crystal, symmetry, case, method, remark, result
wurtzite AlN, "P6₃mc, #186", "P_Al, lowest formation energy configuration for each q", hybrid DFT (HSE06), not checked against measurements, "change in defect formation energy at -1.5% volumetric strain under hydrostatic deformation, charge state -2, Fermi level at the VBM 222 meV; change in defect formation energy at +1.5% volumetric strain under hydrostatic deformation, charge state -2, Fermi level at the VBM -225 meV; strain-induced shift in formation energy under -2% in-plane biaxial strain on (001), q = -2, EF = E_VBM 501 meV; strain-induced shift in formation energy under +2% in-plane biaxial strain on (001), q = -2, EF = E_VBM -630 meV; formation enthalpy change of the defect in charge state -2 with uniaxial loading along [100] to -1% strain, preferred orientation, Fermi energy at the valence-band edge 38 meV; formation enthalpy change of the defect in charge state -2 with uniaxial loading along [100] to +1% strain, preferred orientation, Fermi energy at the valence-band edge -147 meV"
α-GaN, -, "P_N-Fᵢ associate, lowest formation energy configuration for each q", hybrid DFT (HSE06), not checked against measurements, "change in defect formation energy at -1.5% volumetric strain under hydrostatic deformation, charge state +1, Fermi level at the VBM 412 meV; change in defect formation energy at +1.5% volumetric strain under hydrostatic deformation, charge state +1, Fermi level at the VBM -402 meV; strain-induced shift in formation energy under -2% in-plane biaxial strain on (001), q = +1, EF = E_VBM 792 meV; strain-induced shift in formation energy under +2% in-plane biaxial strain on (001), q = +1, EF = E_VBM -618 meV; formation enthalpy change of the defect in charge state +1 with uniaxial loading along [100] to -1% strain, preferred orientation, Fermi energy at the valence-band edge 153 meV; formation enthalpy change of the defect in charge state +1 with uniaxial loading along [100] to +1% strain, preferred orientation, Fermi energy at the valence-band edge -127 meV"
diamond-cubic Ge, Fd-3m, "W on Ge's site, in its lowest form at each charge", hybrid DFT (HSE06), the spin is unsure, "change in defect formation energy at -1.5% volumetric strain under hydrostatic deformation, charge state -1, Fermi level at the VBM 30 meV; formation energy relative to the unstrained crystal at -2% biaxial strain in the (001) plane, most stable orientation, defect charge -1, Fermi energy at the valence band edge -102 meV"
diamond cubic Si, "Fd-3m, #227", "Pdᵢ, lowest formation energy configuration for each q", hybrid DFT (HSE06), -, "formation energy change ΔE_form of the defect in charge state 0 for a -1.5% hydrostatic change in cell volume 76 meV; formation energy change ΔE_form of the defect in charge state 0 for a +1.5% hydrostatic change in cell volume -71 meV; strain-induced shift in formation energy under -2% in-plane biaxial strain on (001), charge state q = 0 120 meV; strain-induced shift in formation energy under +2% in-plane biaxial strain on (001), charge state q = 0 -127 meV; formation energy change ΔE_form of the defect in charge state 0 (uniaxial stress ∥ [110], -1% strain) 25 meV; formation energy change ΔE_form of the defect in charge state 0 (uniaxial stress ∥ [110], +1% strain) -32 meV"
diamond (C), -, "N_C-Si_C associate, lowest formation energy configuration for each q", hybrid DFT (HSE06), -, "change in defect formation energy at -1.5% volumetric strain under hydrostatic deformation, charge state +1, Fermi level at the VBM 367 meV; change in defect formation energy at +1.5% volumetric strain under hydrostatic deformation, charge state +1, Fermi level at the VBM -358 meV; formation energy relative to the unstrained crystal at -2% biaxial strain in the (001) plane, most stable orientation, defect charge +1, Fermi energy at the valence band edge 1001 meV; formation energy relative to the unstrained crystal at +2% biaxial strain in the (001) plane, most stable orientation, defect charge +1, Fermi energy at the valence band edge -590 meV; formation enthalpy change of the defect in charge state +1 with uniaxial loading along [110] to -1% strain, preferred orientation, Fermi energy at the valence-band edge 252 meV; formation enthalpy change of the defect in charge state +1 with uniaxial loading along [110] to +1% strain, preferred orientation, Fermi energy at the valence-band edge -158 meV"
baddeleyite-type HfO₂, -, "Ti_Hf, lowest formation energy configuration for each q", hybrid DFT (HSE06), the supercell may bias an open shell's anisotropy; not checked against measurements, "change in defect formation energy at -1.5% volumetric strain under hydrostatic deformation, charge state +1, Fermi level at the VBM -109 meV; change in defect formation energy at +1.5% volumetric strain under hydrostatic deformation, charge state +1, Fermi level at the VBM 88 meV; strain-induced shift in formation energy under -2% in-plane biaxial strain on (001), q = +1, EF = E_VBM -257 meV; strain-induced shift in formation energy under +2% in-plane biaxial strain on (001), q = +1, EF = E_VBM 150 meV; strain-induced shift in formation energy for charge state q = +1 with EF at the valence band maximum, uniaxial stress along [100], ε = -1% -46 meV; strain-induced shift in formation energy for charge state q = +1 with EF at the valence band maximum, uniaxial stress along [100], ε = +1% 42 meV"
quartz (SiO₂), "P3₂21, #154", "Te_O, lowest formation energy configuration for each q", hybrid DFT (HSE06), not checked against measurements, "formation energy change ΔE_form of the defect in charge state 0 for a -1.5% hydrostatic change in cell volume 160 meV; formation energy change ΔE_form of the defect in charge state 0 for a +1.5% hydrostatic change in cell volume -152 meV; strain-induced shift in formation energy under -2% in-plane biaxial strain on (001), charge state q = 0 423 meV; strain-induced shift in formation energy under +2% in-plane biaxial strain on (001), charge state q = 0 -374 meV; formation energy at -1% strain under [100] uniaxial stress relative to the unstrained crystal, charge state 0, energetically most favourable orientation 70 meV; formation energy at +1% strain under [100] uniaxial stress relative to the unstrained crystal, charge state 0, energetically most favourable orientation -140 meV"
α-Al₂O₃, -, "Ir_Al, lowest formation energy configuration for each q", hybrid DFT (HSE06), the supercell may bias an open shell's anisotropy; not checked against measurements, "change in defect formation energy at -1.5% volumetric strain under hydrostatic deformation, charge state +1, Fermi level at the VBM 165 meV; change in defect formation energy at +1.5% volumetric strain under hydrostatic deformation, charge state +1, Fermi level at the VBM -157 meV; strain-induced shift in formation energy under -2% in-plane biaxial strain on (001), q = +1, EF = E_VBM 392 meV; strain-induced shift in formation energy under +2% in-plane biaxial strain on (001), q = +1, EF = E_VBM -177 meV; formation enthalpy change of the defect in charge state +1 with uniaxial loading along [100] to -1% strain, preferred orientation, Fermi energy at the valence-band edge 67 meV; formation enthalpy change of the defect in charge state +1 with uniaxial loading along [100] to +1% strain, preferred orientation, Fermi energy at the valence-band edge -36 meV"
β-Si₃N₄, -, "Mg_Si-Va_N associate, lowest formation energy configuration for each q", hybrid DFT (HSE06), the supercell may bias an open shell's anisotropy; not checked against measurements, "change in defect formation energy at -1.5% volumetric strain under hydrostatic deformation, charge state -2, Fermi level at the VBM 169 meV; change in defect formation energy at +1.5% volumetric strain under hydrostatic deformation, charge state -2, Fermi level at the VBM -184 meV; strain-induced shift in formation energy under -2% in-plane biaxial strain on (001), q = -2, EF = E_VBM 240 meV; strain-induced shift in formation energy under +2% in-plane biaxial strain on (001), q = -2, EF = E_VBM -418 meV; formation enthalpy change of the defect in charge state -2 with uniaxial loading along [100] to -1% strain, preferred orientation, Fermi energy at the valence-band edge -24 meV; formation enthalpy change of the defect in charge state -2 with uniaxial loading along [100] to +1% strain, preferred orientation, Fermi energy at the valence-band edge -139 meV"
khatyrkite (CuAl₂), -, Ru_Cu, DFT (PBEsol), not checked against measurements, formation energy relative to the unstrained crystal at -1.5% hydrostatic volume strain 35 meV; formation energy relative to the unstrained crystal at +1.5% hydrostatic volume strain -32 meV; change in defect formation energy at -2% biaxial strain in the (001) plane 82 meV; change in defect formation energy at +2% biaxial strain in the (001) plane -76 meV; formation energy relative to the unstrained crystal at -1% strain under [100] uniaxial stress 13 meV; formation energy relative to the unstrained crystal at +1% strain under [100] uniaxial stress -12 meV
zinc-blende Si₀.₅Ge₀.₅, -, "Va_Ge-Va_Si associate, atomically ordered alloy, global-minimum geometry for each charge state q", hybrid DFT (HSE06), the spin is unsure; not checked against measurements, "change in defect formation energy at -1.5% volumetric strain under hydrostatic deformation, charge state -3, Fermi level at the VBM -304 meV"
4H-SiC, -, "Cl_C-Hᵢ associate, lowest formation energy configuration for each q", hybrid DFT (HSE06), not checked against measurements, "change in defect formation energy at -1.5% volumetric strain under hydrostatic deformation, charge state +1, Fermi level at the VBM 313 meV; change in defect formation energy at +1.5% volumetric strain under hydrostatic deformation, charge state +1, Fermi level at the VBM -308 meV; strain-induced shift in formation energy under -2% in-plane biaxial strain on (001), q = +1, EF = E_VBM 807 meV; strain-induced shift in formation energy under +2% in-plane biaxial strain on (001), q = +1, EF = E_VBM -680 meV; formation enthalpy change of the defect in charge state +1 with uniaxial loading along [100] to -1% strain, preferred orientation, Fermi energy at the valence-band edge 205 meV; formation enthalpy change of the defect in charge state +1 with uniaxial loading along [100] to +1% strain, preferred orientation, Fermi energy at the valence-band edge -122 meV"
θ-TaN, P-6m2, S on Ta's site, DFT (PBEsol), a doubtful electronic state; not checked against measurements, formation energy relative to the unstrained crystal at -1.5% hydrostatic volume strain 40 meV; formation energy relative to the unstrained crystal at +1.5% hydrostatic volume strain -54 meV; change in defect formation energy at -2% biaxial strain in the (001) plane 63 meV; change in defect formation energy at +2% biaxial strain in the (001) plane -222 meV; formation energy relative to the unstrained crystal at -1% strain under [100] uniaxial stress 16 meV; formation energy relative to the unstrained crystal at +1% strain under [100] uniaxial stress -36 meV
InGaZnO4, P2/m, "Al on Zn's site next to interstitial F, with its cations ordered, in its lowest form at each charge", hybrid DFT (HSE06), not checked against measurements, "formation energy change ΔE_form of the defect in charge state 0 for a -1.5% hydrostatic change in cell volume 72 meV; formation energy change ΔE_form of the defect in charge state 0 for a +1.5% hydrostatic change in cell volume -78 meV; strain-induced shift in formation energy under -2% in-plane biaxial strain on (001), charge state q = 0 408 meV; strain-induced shift in formation energy under +2% in-plane biaxial strain on (001), charge state q = 0 -426 meV; formation energy change ΔE_form of the defect in charge state 0 (uniaxial stress ∥ [100], -1% strain) 63 meV; formation energy change ΔE_form of the defect in charge state 0 (uniaxial stress ∥ [100], +1% strain) -60 meV"
rutile GeO₂, -, "N_O, lowest formation energy configuration for each q", hybrid DFT (HSE06), not checked against measurements, "change in defect formation energy at -1.5% volumetric strain under hydrostatic deformation, charge state -1, Fermi level at the VBM 69 meV; change in defect formation energy at +1.5% volumetric strain under hydrostatic deformation, charge state -1, Fermi level at the VBM -68 meV; strain-induced shift in formation energy under -2% in-plane biaxial strain on (001), q = -1, EF = E_VBM 127 meV; strain-induced shift in formation energy under +2% in-plane biaxial strain on (001), q = -1, EF = E_VBM -114 meV; strain-induced shift in formation energy for charge state q = -1 with EF at the valence band maximum, uniaxial stress along [100], ε = -1% 23 meV; strain-induced shift in formation energy for charge state q = -1 with EF at the valence band maximum, uniaxial stress along [100], ε = +1% -11 meV"
fluorite-type CoSi2, Fm-3m, B on Si's site, DFT (PBEsol), not checked against measurements, formation energy relative to the unstrained crystal at -1.5% hydrostatic volume strain -106 meV; formation energy relative to the unstrained crystal at +1.5% hydrostatic volume strain 98 meV; change in defect formation energy at -2% biaxial strain in the (001) plane -111 meV; change in defect formation energy at +2% biaxial strain in the (001) plane 102 meV; formation energy relative to the unstrained crystal at -1% strain under [100] uniaxial stress -16 meV; formation energy relative to the unstrained crystal at +1% strain under [100] uniaxial stress 16 meV
zinc-blende GaAs, "F-43m, #216", "O_As-Hᵢ associate, lowest formation energy configuration for each q", hybrid DFT (HSE06), -, "change in defect formation energy at -1.5% volumetric strain under hydrostatic deformation, charge state +2, Fermi level at the VBM 68 meV; change in defect formation energy at +1.5% volumetric strain under hydrostatic deformation, charge state +2, Fermi level at the VBM -71 meV; formation energy relative to the unstrained crystal at -2% biaxial strain in the (001) plane, most stable orientation, defect charge +2, Fermi energy at the valence band edge 125 meV; formation energy relative to the unstrained crystal at +2% biaxial strain in the (001) plane, most stable orientation, defect charge +2, Fermi energy at the valence band edge 90 meV; formation enthalpy change of the defect in charge state +2 with uniaxial loading along [110] to -1% strain, preferred orientation, Fermi energy at the valence-band edge 77 meV; formation enthalpy change of the defect in charge state +2 with uniaxial loading along [110] to +1% strain, preferred orientation, Fermi energy at the valence-band edge 24 meV"
zinc-blende InP, "F-43m, #216", "Li_In, lowest formation energy configuration for each q", hybrid DFT (HSE06), -, "change in defect formation energy at -1.5% volumetric strain under hydrostatic deformation, charge state -2, Fermi level at the VBM -58 meV; change in defect formation energy at +1.5% volumetric strain under hydrostatic deformation, charge state -2, Fermi level at the VBM 47 meV; formation energy relative to the unstrained crystal at -2% biaxial strain in the (001) plane, most stable orientation, defect charge -2, Fermi energy at the valence band edge -235 meV; formation energy relative to the unstrained crystal at +2% biaxial strain in the (001) plane, most stable orientation, defect charge -2, Fermi energy at the valence band edge -208 meV; formation enthalpy change of the defect in charge state -2 with uniaxial loading along [110] to -1% strain, preferred orientation, Fermi energy at the valence-band edge -121 meV; formation enthalpy change of the defect in charge state -2 with uniaxial loading along [110] to +1% strain, preferred orientation, Fermi energy at the valence-band edge -51 meV"